Computed values

Zr2IrZn (Fm-3m) by r2SCAN -> density 10.07 g/cm³, energy above competing phases 133 meV/atom, cohesive energy 5.55 eV/atom, states at Fermi level 0.86 per eV per atom
TiGe (Pnma) by r2SCAN -> density 6.28 g/cm³, energy above competing phases 35 meV/atom, cohesive energy 4.91 eV/atom, states at Fermi level 0.22 per eV per atom; vs lab value: TiGe (orthorhombic, Pmm2): density = 5.86 g/cm³
Mo2Ni6P3 (Pmmn) by r2SCAN -> density 8.36 g/cm³, energy above competing phases -1 meV/atom, cohesive energy 4.97 eV/atom, states at Fermi level 0.62 per eV per atom; vs lab value: Mo2Ni6P3 (orthorhombic): density = 7.63 g/cm³ (directly measured density)
ZnBe2Se3 (Cc) by r2SCAN -> density 4.69 g/cm³, energy above competing phases 14 meV/atom, cohesive energy 3.67 eV/atom
MoFeP (Pnma) by r2SCAN -> density 8.48 g/cm³, energy above competing phases 16 meV/atom, cohesive energy 5.02 eV/atom, states at Fermi level 0.37 per eV per atom
TaGa (Cmcm) by r2SCAN -> density 12.87 g/cm³, energy above competing phases 52 meV/atom, cohesive energy 5.67 eV/atom, states at Fermi level 0.21 per eV per atom
Mg4OSe3 (Pmn21) by r2SCAN -> density 3.37 g/cm³, energy above competing phases 95 meV/atom, cohesive energy 3.92 eV/atom
delta′-dititanium nitride by r2SCAN -> density 4.83 g/cm³, energy above competing phases 16 meV/atom, cohesive energy 6.16 eV/atom, states at Fermi level 0.41 per eV per atom; vs lab value: Ti2N (P42/mnm): density = 4.91 g/cm³ (X-ray density)
L21 Pd2HfAl by r2SCAN -> density 10.67 g/cm³, energy above competing phases -2 meV/atom, cohesive energy 5.37 eV/atom, states at Fermi level 0.55 per eV per atom
Ba2MgO3 (P-3m1) by r2SCAN -> density 5.68 g/cm³, energy above competing phases 311 meV/atom, cohesive energy 4.90 eV/atom
β-gallium oxyhydroxide by r2SCAN -> density 5.41 g/cm³, energy above competing phases 14 meV/atom, cohesive energy 4.42 eV/atom; vs lab value: GaO(OH) (orthorhombic, Pnma): density = 5.23 g/cm³ (298 K)
cementite (iron carbide) by r2SCAN -> density 7.75 g/cm³, energy above competing phases 157 meV/atom, cohesive energy 5.25 eV/atom, states at Fermi level 0.59 per eV per atom; vs lab value: density = 7.729 g/cm³ (cohenite)
rock salt thorium monocarbide by r2SCAN -> density 10.51 g/cm³, energy above competing phases -2 meV/atom, cohesive energy 7.19 eV/atom, states at Fermi level 0.40 per eV per atom; vs lab value: density = 10.67 g/cm³ (NaCl type, x-ray), cohesive energy = 7.35 eV per atom (cubic, atomization energy from thermochemical data at 298 K)
Mn3Fe3Ga2 (Pmmm) by r2SCAN -> density 7.50 g/cm³, energy above competing phases 35 meV/atom, cohesive energy 3.78 eV/atom, states at Fermi level 0.40 per eV per atom
YMnSi (Pnma) by r2SCAN -> density 4.96 g/cm³, energy above competing phases 16 meV/atom, cohesive energy 4.66 eV/atom, states at Fermi level 0.79 per eV per atom
Zr2MoPd (P4/mmm) by r2SCAN -> density 8.62 g/cm³, energy above competing phases -6 meV/atom, cohesive energy 5.69 eV/atom, states at Fermi level 0.61 per eV per atom
Er2Ni2Al (Immm) by r2SCAN -> density 8.84 g/cm³, energy above competing phases -10 meV/atom, states at Fermi level 0.54 per eV per atom
Sc2O (I41/amd) by r2SCAN -> density 3.78 g/cm³, energy above competing phases 0 meV/atom, cohesive energy 5.77 eV/atom, states at Fermi level 0.50 per eV per atom
YRh3Si2 (Imma) by r2SCAN -> density 7.99 g/cm³, energy above competing phases -37 meV/atom, cohesive energy 6.09 eV/atom, states at Fermi level 0.16 per eV per atom
Mo5As4 (I4/m) by r2SCAN -> density 8.49 g/cm³, energy above competing phases -74 meV/atom, cohesive energy 4.72 eV/atom, states at Fermi level 0.41 per eV per atom